Formula & Symmetry & Theory & Reflectance (450 nm) [%] & Reflectance (550 nm) [%] & Reflectance (633 nm) [%] & Reflectance (650 nm) [%] \\
\hline
Sr₃Pd₄Sn₄ & C2/m & r²SCAN & 46 & 52 & 58 & 58 \\
V₄MoFe₃ & Pmmm & r²SCAN & 56 & 54 & 54 & 54 \\
CaNi₂Al₅ & Immm & r²SCAN & 52 & 53 & 51 & 51 \\
ZrTi2N4 & Cmcm & r²SCAN & 43 & 37 & 33 & 33 \\